DFT results

At the rev-vdW-DF2 level, the reaction 31 Ni(tmeda)Cl2(g) + 12 SiCl4(g) + 55 H2(g) → Ni31Si12(s) + 31 tmeda(g) + 110 HCl(g) (tmeda: tetramethylethylenediamine) (remark: this method missed its lab check, putting depositions too far uphill) shows an electronic reaction energy ΔE_r of 34.74 eV, a reaction free energy ΔG(T = 200 °C, p_i = 1 bar for each gas) of -5.89 eV, a reaction free energy ΔG(T = 300 °C, p_i = 1 bar for each gas) of -13.73 eV and a reaction free energy ΔG(T = 400 °C, p_i = 1 bar for each gas) of -21.50 eV.